Ti₇Nb₂Si₂C₈ in P3̄m1, No. 164
functional: r²SCAN
ΔE_f: -0.82 eV/atom

PmAlO₃ in P6₃/mmc, No. 194
functional: HSE06
remark: 4f levels left out
theoretical bandgap energy: 4.99 eV

Na₂CaNi in Cmcm, No. 63
functional: r²SCAN
ρ: 2.00 g/cm^3
E_hull (compound itself excluded from the hull): 57 meV per atom
cohesive energy per atom: 2.22 eV/atom
DOS at the Fermi level: 0.54 per eV per atom

LaBi₂CuO₄Br₂ in Cccm, No. 66
functional: HSE06
ΔE_f: -1.67 eV/atom

La₁₂CoNi₉Ir₂Al₁₂ in Pm, No. 6
functional: r2SCAN+rVV10
average volume per atom: 19.9 A^3/atom

Hf₃Ta₃N₈ in P6̄, No. 174, He interstitial (Heᵢ)
functional: r²SCAN
binding energy of a single interstitial He atom: 0.56 eV
relaxation volume of one He interstitial: -1.1 Å^3
net cell magnetic moment change ΔM for one added He atom: 0.00 Bohr magnetons

LuCoP in Pnma, No. 62
functional: r²SCAN
max. atomic moment: 1.09 Bohr magnetons
net magnetization: 0.25 T
abs((N_↑ − N_↓)/(N_↑ + N_↓)) at E_F: 30 %
energy change from FM to the most stable non-FM ordering: 29 meV per magnetic atom

NaSr₄GdYAl(BO₃)₆ in P1, No. 1
functional: HSE06
theoretical minimum direct band gap: 6.66 eV

NaSn6Ge24MoTe32 in P1
functional: r2SCAN+rVV10
remark: the magnetic order is undecided
max. atomic moment: 2.19 Bohr magnetons
net magnetization: 0.02 T
energy change from FM to the most stable non-FM ordering: 0.0 meV per magnetic atom

Ca25NiS24 in Immm
functional: r²SCAN
ρ: 2.64 g/cm^3
E_hull (compound itself excluded from the hull): 32 meV per atom
cohesive energy per atom: 4.88 eV/atom

CdP₂H in P2/c, No. 13
functional: r²SCAN
theoretical bandgap energy: 1.70 eV

ScPt7 in I4/mmm, neutral Pt vacancy, Pt-rich
functional: r²SCAN
E_form: 1.15 eV

Mn₃Re₂O₁₀ in R3̄m, No. 166
functional: r2SCAN+rVV10
max. atomic moment: 3.72 Bohr magnetons
net magnetization: 0.00 T
energy change from FM to the most stable non-FM ordering: -92 meV per magnetic atom

Be₃WN₄ in P4̄3m, No. 215
functional: r2SCAN+rVV10
ρ: 6.23 g/cm^3
E_hull (compound itself excluded from the hull): 21 meV per atom
cohesive energy per atom: 5.90 eV/atom

Ba2V2O7 in P-1
functional: a fit to the RPA's screening (on r2SCAN's bands)
screening wavenumber: 1.34 Å⁻¹

RbYMnTe₃ in Cmcm, No. 63
functional: r2SCAN+rVV10
ΔE_f: -1.31 eV/atom